gas-phase fragmentation of the AlFCl2⁻ anion to AlFCl⁻ and atomic chlorine; ωB97M-V//ωB97X-D3(BJ) (remark: not checked against measurements); reaction energy for dissociation at 0 K 3.86 eV
gas-phase dissociation InMe(OEt)⁻ → In(OEt)⁻ + CH3; ωB97M-V//ωB97X-D3(BJ) (remark: not checked against measurements); reaction energy for dissociation at 0 K 2.28 eV
gas-phase dissociation Rh(acac)(cod)⁻ → Rh(acac)⁻ + cod, acac: acetylacetonato, cod: 1,5-cyclooctadiene; ωB97M-V//ωB97X-D3(BJ) (remark: not checked against measurements; a ground state's spin is unsure; spin-contaminated; the ion is at best metastable); reaction energy for dissociation at 0 K 2.96 eV
the gas-phase dissociation Zr(OtBu)3⁻ → Zr(OtBu)2⁻ + OtBu; ωB97M-V//ωB97X-D3(BJ) (remark: not checked against measurements); reaction energy for dissociation at 0 K 4.88 eV
gas-phase dissociation SnH2(OMe)⁻ → SnH(OMe) + H⁻; ωB97M-V//ωB97X-D3(BJ) (remark: not checked against measurements); reaction energy for dissociation at 0 K 2.92 eV
gas-phase dissociation GaMe2(CF3)⁺ → GaMe(CF3) + CH3⁺; ωB97M-V//ωB97X-D3(BJ) (remark: not checked against measurements); reaction energy for dissociation at 0 K 3.99 eV
gas-phase dissociation Pd(O2CH)2⁺ → Pd(O2CH) + O2CH⁺ (rearranged); ωB97M-V//ωB97X-D3(BJ) (remark: not checked against measurements); reaction energy for dissociation at 0 K 0.55 eV
loss of NH2 from gas-phase Ir(NH2)2⁺ to form Ir(NH2)⁺; ωB97M-V//ωB97X-D3(BJ) (remark: not checked against measurements; a ground state's spin is unsure); reaction energy for dissociation at 0 K 3.61 eV
gas-phase dissociation TeCl(OiPr)⁺ → TeCl + OiPr⁺ (rearranged); ωB97M-V//ωB97X-D3(BJ) (remark: not checked against measurements; the ion is at best metastable); reaction energy for dissociation at 0 K -0.33 eV
gas-phase dissociation Mo(NtBu)2H⁺ → Mo(NtBu)2 + H⁺; ωB97M-V//ωB97X-D3(BJ) (remark: not checked against measurements; a ground state's spin is unsure); reaction energy for dissociation at 0 K 9.95 eV
gas-phase dissociation V(OMe)4⁺ → V(OMe)3⁺ + OCH3; ωB97M-V//ωB97X-D3(BJ) (remark: not checked against measurements); reaction energy for dissociation at 0 K 3.02 eV
gas-phase dissociation Si(iPr)F3⁻ → SiF3⁻ + iPr; ωB97M-V//ωB97X-D3(BJ) (remark: not checked against measurements; the ion is at best metastable; a dipole-bound anion wouldn't show in this basis); reaction energy for dissociation at 0 K 0.64 eV
gas-phase dissociation PhOMe⁺ → OPh⁺ + CH3, parent molecule: anisole; ωB97M-V//ωB97X-D3(BJ) (remark: not checked against measurements); reaction energy for dissociation at 0 K 3.23 eV
gas-phase fragmentation of the PHBr2⁻ anion to PHBr⁻ and atomic bromine; ωB97M-V//ωB97X-D3(BJ) (remark: not checked against measurements); reaction energy for dissociation at 0 K 2.61 eV
the gas-phase dissociation InMe2(OCH2CF3)⁺ → InMe2 + OCH2CF3⁺ (rearranged); ωB97M-V//ωB97X-D3(BJ) (remark: not checked against measurements); reaction energy for dissociation at 0 K 2.83 eV
gas-phase dissociation CuCl(vtms)⁺ (rearranged) → CuCl⁺ + SiMe3(vinyl), vtms: vinyltrimethylsilane; ωB97M-V//ωB97X-D3(BJ) (remark: not checked against measurements; the double hybrid and the other functionals disagree); reaction energy for dissociation at 0 K 3.01 eV